First-principles data

SiO2/Si(110) interface, interstitial H (charge -1; 0.1 Å into the Si from the interface; nearest its centre are H at 0.0 Å, Si at 1.5 Å and O at 2.3 Å) in a stack
functional: PBEsol on HSE06 geometries
remark: atoms' shifts narrowly missed their lab check; one small model of the interface
initial-state Si 2p BE with the defect minus that without it, for one atom 1.5 Å from the defect center: -0.85 eV
initial-state O 1s BE with the defect minus that without it, for one atom 2.3 Å from the defect center: -1.07 eV
initial-state O 1s BE with the defect minus that without it, for one atom 2.5 Å from the defect center: -0.30 eV
initial-state Si 2p BE with the defect minus that without it, for one atom 2.6 Å from the defect center: -0.82 eV
initial-state Si 2p BE with the defect minus that without it, for one atom 2.9 Å from the defect center: -0.39 eV
initial-state Si 2p core-level shift (CLS) in binding energy due to the defect for a single atom at 3.1 Å from its centre (lower in value of 2 inequivalent sites there): -0.46 eV